RPBE at r²SCAN's lattice predicts that N on O's site next to Y on Zr's site in HfZrO4 [Pc] (polar orthorhombic phase, Hf and Zr in alternate (001) planes, charge +2, at a 3-fold site of O, C1 symmetry) (remark: the structure may be metastable in r2SCAN) has a mean N–O distance (defect N to 2 O neighbours) of 1.479 Å.

HSE06 on r²SCAN geometries gives the 3C polytype of SiC (F-43m) with zinc substituting for 3.12% of the carbon at a dopant density of 1.5×10²¹ cm⁻³ (neutral dopants in a periodic supercell, undoped r2SCAN lattice parameters, without SOC) (remark: not checked against measurements; one dopant per cell can't show mixed charge states) a ratio of free-carrier concentration in the host bands to dopant concentration of 0.00.

HISS gives a Si dangling bond (backed by three N) near the interface of SiO2 on Si3N4 (6.8 Å into the amorphous Si3N4 from interface 1, total charge 0, reaction: Si-H → bare Si + H on a nearby anion) (remark: one path at one site in one model; not checked against measurements) a forward barrier height of 2.83 eV, a backward barrier of 0.79 eV and a reaction energy of 2.04 eV.

ωB97X-D3(BJ) gives the WOF₄ + BCl₃ → WOClF₃ + BCl₂F TS (ligand exchange, gas phase) (2-step reaction in the singlet state, step 1) a scissile W–F bond distance of 1.97 Å, a Mayer bond order of the W–F bond broken in the reaction of 0.62, a scissile B–Cl bond distance of 1.86 Å, a Mayer bond order of the B–Cl bond broken in the reaction of 0.98, a d(W–Cl) for the bond formed by the reaction of 2.72 Å and a Mayer bond order of the new W–Cl bond made by the reaction of 0.33.

transition-state theory on RPBE with PBEsol's prefactor predicts that a single Pd atom adsorbed at the B step edge (triangular microfacet) of Hf(0001) (remark: the same calculation in r2SCAN+rVV10 missed its lab check on barriers; the program warned about an electronic state; only a scale, as the barrier is under 3 kT) has a rate constant k(400 °C) per path for hops along the step's lower edge of 1e+11 s⁻¹.

HSE06 on r²SCAN geometries gives a Zn atom (neighbours O at 1.93, 2.00 and 2.01 Å; H at 1.59 Å; nearest metal Zn at 2.74 Å; 1.59 Å from the defect) at an O vacancy holding one H (charge -1; as H on metal; the missing O was bonded to 1 Ga and 3 Zn; nearest metals Ga at 1.7 Å, Zn at 1.9 Å, Zn at 2.1 Å, Zn at 2.3 Å and Ga at 3.5 Å) in amorphous Ga-Zn-O with Ga:Zn = 1:2 (remark: such values missed their lab check; a learned potential made the glass; metals trap two of the electrons, and in HSE06 such forms are almost never as stable as charge +1) a ⁶⁷Zn quadrupole coupling constant (C_Q) of -12.4 MHz and a η (EFG) of 0.44.

r²SCAN+rVV10 predicts that a free-standing (101) film of 6 cation layers cut from tetragonal (P42/nmc) ZrO2 (indexed on a 3.6 × 3.6 × 5.2 Å cell, bare, doped with 2 Sm for Zr and 1 O vacancy per 45 Å² cell, dopants in the second cation layer) (remark: not checked against measurements; the k-mesh can miss a band edge; 4f levels left out) has an ionization potential (IP) at the face nearest the dopants of 6.00 eV, an IP (far surface) of 7.15 eV, an electron affinity of the surface near the dopants of 2.03 eV, a surface electron affinity on the side of the slab furthest from the dopant atoms of 3.17 eV and a calculated band gap (counting any surface states) of 3.98 eV.

HSE06 predicts that Ba on In's site in ZnInGaO4 [R3m] (ordered model, charge -1) (remark: its small supercell probably lowers the symmetry) has an on-site IFC of Ba (softest axis) of 5.3 eV/Å², a middle eigenvalue of the on-site force-constant matrix of Ba of 14.6 eV/Å² and a largest eigenvalue of the on-site force-constant matrix of Ba of 14.7 eV/Å².

r²SCAN on r²SCAN+rVV10 geometries predicts that a C atom (bonded to H, N and 2 C; one of 2 alike) of intact adsorbed SiH3(NiPr2) on p(2×2) asymmetric-dimer reconstruction of clean Ge(100) (surface coverage 0.78 nm⁻²) has a ground-state Bader charge of C of 0.39 e, a Bader atomic charge q(C) in the core-hole final state, hole charge counted of -0.73 e and a gain in QTAIM electron population of the adsorbate due to the core hole (exaggerates the charge transfer) of 0.16.

RPBE//r²SCAN+rVV10 predicts that the etch step SOCl2(g) → Cl (on 1 Ga) + SOCl (on 1 P) (SOCl2 breaking its S-Cl bond) on bare GaP(110) (1.25 nm² cell) (remark: not checked against measurements) has an activation energy from the adsorbed state of -0.01 eV, an energy of the transition state relative to the isolated reactants of 0.18 eV, a barrier height for the reverse reaction of 0.84 eV and an overall activation energy, taken as the largest climb from any state to a later one of 0.19 eV.

HSE06 predicts that substitutional tantalum on the germanium site in rutile GeO₂ [P4₂/mnm] (total magnetic moment 0 μB for q = +1 and 1 μB for q = 0) has a (0/+) CTL above the VBM of 3.64 eV and a (0/+) CTL below the CBM of 0.13 eV.

r2SCAN gives a Ga atom (bonded to 4 O; 3.88 Å from the defect) at an O vacancy (charge 0; the missing O was bonded to 1 In and 2 Ga; nearest metals Ga at 1.6 Å, In at 1.7 Å, Ga at 2.2 Å, Zn at 2.9 Å and In at 3.1 Å) in a-InGaZnO (In:Ga:Zn = 2:3:1) (remark: such values missed their lab check; a learned potential made the glass) a quadrupole interaction constant C_Q of the ⁷¹Ga nucleus of -23.8 MHz and a η (EFG) of 0.63.

HSE06 ΔSCF on r²SCAN geometries predicts that an O atom (neighbours Ga at 1.91 Å (which has 4 O), In at 2.15 Å (4 O), In at 2.23 Å (6 O), In at 2.30 Å (5 O); 2.61 Å from the defect) at an O vacancy with one H 2.6 Å away (charge -1; as H on metal; the missing O was bonded to 3 In and 1 Ga; the metals nearest to the vacant site are In at 1.7 Å, Ga at 2.2 Å, In at 2.2 Å, Ga at 2.5 Å and Ga at 3.5 Å) in amorphous In-Ga oxide (In:Ga = 2:1) (remark: not checked against measurements; a learned potential made the glass; metals trap two of the electrons, and in HSE06 such forms are almost never as stable as charge +1; without the cell's charged background, about 0.2 eV higher per unit of positive charge) has an O 1s BE shift vs. mean O BE of the defect-free film of 0.19 eV.

r²SCAN+rVV10 with HSE06 band edges predicts that substitutional tungsten on the bismuth site in Bi1 Sb1 Te3 [P2/m] (ordered alloy, under the most favorable growth conditions for the defect, Δμ_W = 0 eV and Δμ_Bi = -0.42 eV relative to the elemental phases) (remark: an unsure finite-size correction; not checked against measurements) has a formation energy in the +3 charge state with the Fermi level at the valence band maximum of 1.32 eV, a formation energy in the +2 charge state with the Fermi level at the valence band maximum of 1.44 eV, a formation energy in the +1 charge state with the Fermi level at the valence band maximum of 1.53 eV, a formation energy in the 0 charge state with the Fermi level at the valence band maximum of 1.50 eV and a ΔHf (EF = E_VBM + Eg/2) of 1.50 eV.

r²SCAN+rVV10 gives the band of the symmetric C-H stretch of CH3 bonded to C (3 modes per cell) at the reacting site after the step O-H* + Hf(OEt)4 → O-Hf(OEt)3* + EtOH on α-cristobalite SiO2(101) with 4.9 single silanols per nm² (1.6 nm² cell) (remark: such values missed their lab check in r2SCAN+rVV10; the product may have lower forms) a lower end of the band's harmonic frequency range of 3008 cm⁻¹ and a maximum harmonic wavenumber among the band's modes of 3018 cm⁻¹.

LAK on r²SCAN geometries gives an O atom (bonded to 2 In and 2 Zn; 2.81 Å from the defect) at an O vacancy holding two H (charge 0; as two H on metals; the missing O was bonded to 3 In and 1 Zn; nearest metals In at 1.7 Å, Zn at 2.3 Å, In at 2.4 Å, In at 2.7 Å and In at 3.6 Å) in amorphous In-Zn oxide (In:Zn = 1:3) (remark: such values missed their lab check; a learned potential made the glass) a ¹⁷O QCC (C_Q) of -2.14 MHz.

RPBE//rev-vdW-DF2 gives RuCl₂(CO)₃ on Si/Ru(0001) at an Si precoverage of 11.8 atoms/nm² (A = 1.02 nm²) (remark: the same calculation in rev-vdW-DF2 missed its lab check on clean surfaces; the surface itself rearranges; an adsorbed state may be short-lived; it may split as it lands; the layer has a lower arrangement that the search missed) an E_ads (negative if bound) of -1.92 eV and a weakening of adsorption relative to the clean surface (positive if weaker) of 0.78 eV.

HISS gives substitutional hafnium on the aluminum site in theta-Al₂O₃ (Al site type: 6 × O at mean 1.93 Å, spin polarization 1 μB at q = 0 and 0 μB at q = -1) a configuration coordinate displacement ΔQ for the 0/-1 transition of 3.06 amu^½ Å and a maximum ionic displacement between the 0 and -1 charge states of 0.31 Å.

r²SCAN molecular dynamics gives the recoil ejection of Ga from the surface of GaAs(100)-(2×2), ending in As-S pairs (kick along the outward normal to Ga, 3 Ga-As and 1 Ga-S bonds to the surface, 1.50 Å below the highest atom, 1.28 nm² cell at 0 K, one trajectory at 9.38 eV recoil) a backward pull on the Ga atom 10.19 fs into the trajectory of 3.34 eV/Å, a backward pull on the Ga atom 21.97 fs into the trajectory of 3.53 eV/Å, a backward pull on the Ga atom 35.38 fs into the trajectory of 1.78 eV/Å, a backward pull on the Ga atom 47.48 fs into the trajectory of 0.84 eV/Å, a backward pull on the Ga atom 62.59 fs into the trajectory of 0.42 eV/Å and a backward pull on the Ga atom 78.1 fs into the trajectory of 0.73 eV/Å.

TASK on r²SCAN geometries predicts that In₂O₃:F (Ia-3, [F] = 4.8×10²⁰ cm⁻³, 1.04% of O sites) (neutral dopants in a periodic supercell, undoped r2SCAN lattice parameters, without SOC) (remark: the same calculation in HSE06 missed its lab check) has a calculated dopant-induced band-gap change ΔEg between host-derived band edges of -0.042 eV.

HSE06 on r²SCAN+rVV10 geometries gives MoS₂, 6 layers, stacking sequence AbA/BcB/CaC/AbA/CaC/AbA (stacking sequence read from the bottom up, capital letters denote anions) (remark: not checked against measurements) a layer-resolved VBM weight (layer 6, numbered bottom to top) of 5 %, an E_CBM(K) − E_vac (top side) of -4.367 eV, a layer-resolved CBM weight (layer 1, numbered bottom to top) of 100 %, a layer-resolved CBM weight (layer 2, numbered bottom to top) of 0.00 %, a layer-resolved CBM weight (layer 3, numbered bottom to top) of 0.00 % and a layer-resolved CBM weight (layer 4, numbered bottom to top) of 0.00 %.

ωB97M-V/C-PCM//B3LYP-D4 predicts that the cleavage of the Si–Ge bond by aqueous HF₂⁻ in the Si(SiH₃)₂(OH)-GeH₃ cluster model of SiGe (3 added explicit waters, c(etchant) = 1 mol/L, along the associative path) (remark: this method missed its lab check; ωB97M-V's barriers for Ge and SiGe are far above those from measured etch rates) has an effective activation Gibbs energy at 25 °C (maximum rise above the lowest preceding minimum, reactants included) of 47.3 kJ mol⁻¹ and a base-10 logarithm of the per-bond Eyring rate in s⁻¹ at 25 °C and an etchant concentration of 1 mol L⁻¹ of 4.5.

r²SCAN+rVV10 gives a single Sb atom adsorbed at an A-type, square-microfaceted step of Re(0001) a nearest-neighbor Re distance at the step foot of 2.81 Å, a Bader charge at the foot of the step of -0.10 e and an absolute Hirshfeld spin magnetic moment at the base of the step of 0.00 μ_B.

HSE06 gives nitrogen substituting for oxygen together with added fluorine near the amorphous Al₂O₃/amorphous InGaZnO₄ interface (in the amorphous InGaZnO₄, 0.2 Å away from interface 1) (remark: one site in one model; includes a wider rearrangement of the stack; its depth differs with its charge; not checked against measurements) an Eb (positive if bound) vs. interstitial F 6.3 Å into amorphous InGaZnO₄, EF at mid-gap of amorphous InGaZnO₄ of 1.54 eV.

r²SCAN molecular dynamics predicts that one impact of a neutral 50 eV Ar atom on bare TiN(100) (incident along the normal, aimed at a point 0.1 Å from the highest Ti atom, on a line that passes 0.10 Å from Ti 0.2 Å below the top and 0.10 Å from N 2.2 Å below the top, slab at 0 K) (remark: one trajectory, not a mean) has a kinetic energy of the retained atoms at the end of the 370 fs run of 8.44 eV, a potential-energy increase ΔEp in the final frame, at 370 fs of 20.21 eV and a cumulative energy removed by heat-bath damping at the end of the run (t = 370 fs) of 17.04 eV.

LAK with a full core hole on r²SCAN geometries gives an O atom (neighbours Ga at 1.85 Å (which has 5 O), Ga at 1.87 Å (5 O), In at 2.11 Å (6 O)) in a-InGaZnO (In:Ga:Zn = 1:2:1) (quenched sample no. 7, free of defects, convolved with a 1 eV broadening function, energies calibrated on the observed peak of ZnO) (remark: such values missed their lab check; a learned potential made the glass) an onset energy of the oxygen K-edge NEXAFS spectrum at the 0.25 Mb level of 532.69 eV, an O K-edge XAS centroid (528–548 eV) of 539.05 eV, a 1st peak energy in O K-XANES (of 3 peaks) of 534.5 eV, an O K-edge NEXAFS peak energy (2nd peak out of 3) of 538.4 eV and a position of the 3rd of 3 oxygen K-edge X-ray absorption peaks of 541.0 eV.

harmonic transition-state theory on RPBE//rev-vdW-DF2 gives the reaction SiH2SiH2* → 2 SiH2* on Sc/Si-terminated ScSi(010) (axes c < a < b) a log10(k1/s⁻¹), forward step, T = 200 °C of 5.0, a log10(k1/s⁻¹), forward step, T = 300 °C of 6.4, a log10(k1/s⁻¹), forward step, T = 400 °C of 7.4 and a 300 °C reverse rate constant per site at unit coverages, log10(k/s⁻¹) of 7.4.

r2SCAN gives the nitrogen–nitrogen complex (N(O)–N(O)) in B1 MgO (charge +2, D2h symmetry, local vibrational mode: the 2nd highest of 2) (remark: its lab check passed, but had no case like this) a ¹⁴N → ¹⁵N isotope shift of the harmonic frequency with both defect N atoms substituted of -9.8 cm⁻¹.

HSE06 ΔSCF on r²SCAN+rVV10 geometries gives an F atom (in F5W; bonded to W, and to Ga of the surface; F-W 2.06 Å, F-surface Ga 1.90 Å) of reacted WF6 (split into F5W (on Ga and O) and F (on Ga)) on clean β-Ga₂O₃(010) slab (surface coverage 0.73 nm⁻²) (remark: not checked against measurements; the surface is metastable, as it has a lower form; other products may be lower) a F 1s BE shift (reference: F attached to W in WF₆ vapor) of -2.13 eV.

PBE0-D3(BJ)//ωB97X-D3(BJ) predicts that the gas-phase oxidative addition RuCl4 + N2H4 → Ru(NH2)2Cl4 (remark: the same calculation in ωB97M-V missed its lab check on activation energies; a ground state's spin is unsure; spin-contaminated) has a TS enthalpy at 298 K vs. separated reactants (triplet path, step 2 of 2) of 30.4 kJ mol⁻¹.

rev-vdW-DF2 gives the sublimation 1/2 Os2(C5H4Me)2(CO)4(s) → OsC8H7O2(g) (molecular crystal, SG P21/c, 2 f.u./primitive cell, hypothetical packing modeled on the Ru analog) (remark: this method missed its lab check on differences between like compounds; probably too high, as the crystal has no thermal expansion or disorder) a molar entropy of sublimation at T = 298 K and p = 1 bar of 231 J/(mol K).

harmonic transition-state theory on r²SCAN+rVV10//rev-vdW-DF2 gives the reaction Cu(hfac)(vtms)* → Cu(hfac)* + vtms* on Al-terminated θ-CuAl2(001) precovered with 5.5 C2H5 per nm² (1.83 nm² cell, hfac: hexafluoroacetylacetonate, vtms: vinyltrimethylsilane, SiC5H12) (remark: the same calculation in rev-vdW-DF2 missed its lab check on clean surfaces' barriers; the surface itself rearranges; it may split as it lands; no saddle was found on the path; may be too fast, as any rise to the separated fragments isn't counted) a log10(k1/s⁻¹), forward step, T = 200 °C of 0.9, a log10(k1/s⁻¹), forward step, T = 300 °C of 3.4 and a log10(k1/s⁻¹), forward step, T = 400 °C of 5.1.